First-principles data

formula, method, remark, result
a single Cr adatom on Ru(0001), transition-state theory on r2SCAN+rVV10, this method missed its lab check on barriers; functionals disagree on its spin, site-to-site jump frequency per path along the easiest direction at 25 °C 4.8e+09 s⁻¹; site-to-site jump frequency per path along the easiest direction at 100 °C 1.7e+10 s⁻¹; site-to-site jump frequency per path along the easiest direction at 250 °C 7.1e+10 s⁻¹
single Ag atom adsorbed on the Ta(110) surface at a biaxial tensile strain of 1.5%, transition-state theory on RPBE with r2SCAN+rVV10's prefactor, not checked against measurements, site-to-site jump frequency per path along the easiest direction at 25 °C 8.6e+07 s⁻¹; site-to-site jump frequency per path along the easiest direction at 100 °C 5.6e+08 s⁻¹; site-to-site jump frequency per path along the easiest direction at 250 °C 4.8e+09 s⁻¹; site-to-site jump frequency per path along the easiest direction at 400 °C 1.6e+10 s⁻¹
isolated Re adatom on clean β-Mo2N(001), transition-state theory on RPBE with rev-vdW-DF2's prefactor, "the same calculation in r2SCAN+rVV10 missed its lab check on barriers; the adatom is metastable, as it's lower once it enters or rearranges the surface; functionals disagree on its spin", site-to-site jump frequency per path along the easiest direction at 25 °C 2.9e-06 s⁻¹; site-to-site jump frequency per path along the easiest direction at 100 °C 0.0097 s⁻¹; site-to-site jump frequency per path along the easiest direction at 250 °C 100 s⁻¹; site-to-site jump frequency per path along the easiest direction at 400 °C 17000 s⁻¹
single Au atom adsorbed on Mo(110) at a biaxial strain of −3%, transition-state theory on RPBE with r2SCAN+rVV10's prefactor, not checked against measurements, site-to-site jump frequency per path along the easiest direction at 25 °C 6.1e+08 s⁻¹; site-to-site jump frequency per path along the easiest direction at 100 °C 2.3e+09 s⁻¹; site-to-site jump frequency per path along the easiest direction at 250 °C 1e+10 s⁻¹
single Ga atom adsorbed on Si(111) with a monolayer of Cl (one atop each top-layer Si atom), transition-state theory on rev-vdW-DF2 with r2SCAN+rVV10's prefactor, the same calculation in r2SCAN+rVV10 missed its lab check on barriers, site-to-site jump frequency per path along the easiest direction at 25 °C 8.9e+09 s⁻¹; site-to-site jump frequency per path along the easiest direction at 100 °C 2.6e+10 s⁻¹; site-to-site jump frequency per path along the easiest direction at 250 °C 8.6e+10 s⁻¹
single W adatom on the Cu_0.75Mn_0.25 top layer of Cu(111), transition-state theory on RPBE with PBEsol's prefactor, not checked against measurements; functionals disagree on its spin; the added element's arrangement is assumed, site-to-site jump frequency per path along the easiest direction at 25 °C 0.062 s⁻¹; site-to-site jump frequency per path along the easiest direction at 100 °C 32 s⁻¹; site-to-site jump frequency per path along the easiest direction at 250 °C 39000 s⁻¹; site-to-site jump frequency per path along the easiest direction at 400 °C 2e+06 s⁻¹
single Mg adatom on the Zn(0001) surface, transition-state theory on RPBE with r2SCAN+rVV10's prefactor, "the same calculation in r2SCAN+rVV10 missed its lab check on barriers; only a scale, as the barrier is under 3 kT", site-to-site jump frequency per path along the easiest direction at 25 °C 7.9e+11 s⁻¹; site-to-site jump frequency per path along the easiest direction at 100 °C 8.4e+11 s⁻¹; site-to-site jump frequency per path along the easiest direction at 250 °C 8.9e+11 s⁻¹; site-to-site jump frequency per path along the easiest direction at 400 °C 9.2e+11 s⁻¹
a single Au adatom on Nb(110), transition-state theory on PBEsol with r2SCAN+rVV10's prefactor, the same calculation in r2SCAN+rVV10 missed its lab check on barriers, site-to-site jump frequency per path along the easiest direction at 25 °C 770000 s⁻¹; site-to-site jump frequency per path along the easiest direction at 100 °C 1.2e+07 s⁻¹; site-to-site jump frequency per path along the easiest direction at 250 °C 2.9e+08 s⁻¹; site-to-site jump frequency per path along the easiest direction at 400 °C 1.7e+09 s⁻¹